Q: What does ωB97M-V//r2SCAN+rVV10 give for the reaction GeH4(g) + H* → GeH3* + H2(g) (exchange with a surface group; the molecule's Ge atom gives one of its own H atoms to the leaving group, and takes the surface's) at a surface Ge atom on hydrogen-covered germanium (111) surface (in-plane supercell area 1.25 nm²) (remark: not checked against measurements)?
A: The Ea (relative to the adsorbed state) is 2.25 eV, the ETS relative to separated reactants is 2.08 eV, the reverse barrier from the adsorbed products is 2.52 eV and the overall activation energy, largest rise from any state to a later one, with desorption included is 2.25 eV.

Q: What does ωB97M-V/SMD//B3LYP-D4 with no outer waters give for the aqueous conversion of [RuO2(C3H3O4)(OH)(H2O)] (trigonal bipyramidal, triplet, ligand bound by 1 carboxyl O, protonated at carboxyl O) to [RuO2(C3H3O4)(OH)(H2O)] (trigonal bipyramidal, singlet, ligand bound by 1 carboxyl O, protonated at carboxyl O) (ligand, in any protonation state: malonate) (remark: not checked against measurements)?
A: The Gibbs energy change under standard-state conditions at 25 °C is 3.6 kJ/mol.

Q: What does RPBE on rescaled r2SCAN geometries give for an extra F atom in amorphous Ir45Ta55 (mean over cells, without zero-point energy) (remark: not checked against measurements; a site's energy may be too low, if the glass itself settled; a most stable site has a host atom moved to another place, and a lower one may have been missed; the search's rougher settings may have chosen the wrong site or path; an unconverged hop may be higher; for H in metallic glasses such barriers are mostly above the measured ones; a learned potential made the glass)?
A: The Ea for diffusion is 2.20 eV.

Q: What does PBE0-D3(BJ)/SMD//B3LYP-D4 give for Ti-O bond scission by aqueous HF2⁻ in Ti(OSiH3)2(OH)-OSiH3 (a model cluster for Ti silicate) (1 M etchant, 3 more waters treated explicitly, bond from the metal to the incoming group forms first) (remark: this method missed its lab check; includes the metal's uptake of water; the metal may hold too few waters; forms with a further bridge, which can be much lower, were left out)?
A: The Gibbs energy change ΔG for forming the prereaction complex from the separated reactants at 25 °C is 23.5 kJ/mol, the G(TS1) − G(separated reactants) for Ti–F bond formation with H transfer at 25 °C is 33.2 kJ/mol, the relative Gibbs energy of intermediate 1 (bond intact, new group other than H2O on the metal center, 25 °C, separated reactants = 0) is -9.8 kJ/mol, the ΔG of TS2 vs. separated reactants (Ti–F formation, 25 °C) is 23.1 kJ/mol, the Gibbs free energy of the second intermediate (bond intact, new non-water ligand on the metal) relative to the separated reactants at 25 °C is -29.9 kJ/mol and the ΔG(TS3, H transfer) vs. separated reactants at 25 °C is 4.0 kJ/mol.

Q: What does ωB97M-V//ωB97X-D3(BJ) give for the gas-phase reaction GeH4 + CH3CH2OH → GeH3OCH2CH3 + H2 (remark: this method missed its lab check on activation energies)?
A: The activation enthalpy at 298 K relative to the separated reactants on the singlet surface is 174.4 kJ/mol.

Q: What does ωB97M-V/SMD//B3LYP-D4 give for the aqueous oxidation of the Si-Ge bond of Si(OH)3-GeH3 (a cluster model of SiGe) by peracetic acid with HF (3 further explicit waters, etchant at 1 mol/L, its parts already together, multistep oxidation) (remark: this method missed its lab check)?
A: The electronic energy of the reactant complex relative to the isolated reactants is -49.0 kJ/mol, the ΔE_elec of TS1 (Si–O formation, H transfer) vs. separated reactants is 3.1 kJ/mol, the electronic energy ΔE of the addition intermediate referenced to the free reactants is -4.9 kJ/mol, the second-TS electronic energy referenced to the separated reactants, Ge-O forms, Si-Ge breaks and O-O breaks is 20.7 kJ/mol and the electronic energy ΔE of the product complex referenced to the free reactants is -549.1 kJ/mol.

Q: What does PBEsol on r2SCAN geometries give for Mo migration by the vacancy mechanism in V2AlC (P63/mmc) (on Al's site, paired with a vacancy of Al) (remark: not checked against measurements)?
A: The Eb(solute–vacancy), with Eb > 0 for attraction is -0.03 eV.

Q: What does DFT (r2SCAN) give for a Zn atom (with a share of the trapped electrons; neighbours O at 2.00, 2.01 and 2.03 Å; nearest metal Zn at 2.53 Å; 4.54 Å from the defect) at interstitial H (charge -1; as a hydroxyl; nearest metals Zn at 2.4 Å, Ga at 2.6 Å, Zn at 2.6 Å, Ga at 2.6 Å and Zn at 3.0 Å) in amorphous Ga-Zn oxide (Ga:Zn = 1:2) (remark: such values missed their lab check; a learned potential made the glass; metals trap two of the electrons, and in HSE06 such forms are almost never as stable as charge +1)?
A: The ⁶⁷Zn quadrupole coupling C_Q (eQV_zz/h) is 13.3 MHz and the EFG tensor asymmetry is 0.76.

Q: What does DFT (LDA) give for Pca2₁ HfO2 with Al on 12.5% and W on 6.25% of the cation sites (σ = 0, Hf26Al4W2O64 SQS (one configuration), homogeneous P reversal through Pbcm, O anions traversing the metal planes) (remark: the same calculation in r2SCAN+rVV10 missed its lab check; real films switch at far lower fields)?
A: The forward intrinsic coercive field (maximum-slope estimate from the switching path) is 17.1 MV/cm and the intrinsic switching field from the maximum slope of the energy path, backward is 15.6 MV/cm.

Q: What does r2SCAN+rVV10 with HSE06 band edges give for Re on As's site in monoclinic As2Se3 (P21/c) (on the 4e site with 3 Se neighbours at a mean 2.43 Å) (remark: a lower state may be missing; a charge may not be stable)?
A: The q_max (stable charge states) is 2 e and the lowest stable charge state q is -2 e.

Q: What does r2SCAN on HSE06 geometries give for La on the Zr site neighboring La on the Hf site (La(Zr)–La(Hf)) in HfZrO4 (Pc) (polar orthorhombic phase, Hf and Zr in alternate (001) planes, charge -1, spin 1/2, about C1 symmetry, nucleus: O with 2 Hf at 2.14 to 2.21 Å, 1 O at 2.26 Å and 1 Zr at 2.26 Å, with the most spin) (remark: this charge is never the stable one; the defect's images may have set the spin's place)?
A: The quadrupolar coupling constant χ of oxygen-17 is -7.48 MHz and the atomic spin population (Voronoi partitioning) is 0.512 electrons.

Task: estimate the HISS result for an O vacancy decorated with SH near the interface of amorphous Al2O3 on amorphous InGaZnO4 (0.2 Å into the a-InGaZnO4 from interface 1) (remark: one site in one model; the passivant doesn't stay bonded at the defect; an unsure charge correction; the same calculation in HSE06 missed its lab check).
Answer: Et − Ev (+5/+3), a-InGaZnO4 2.42 eV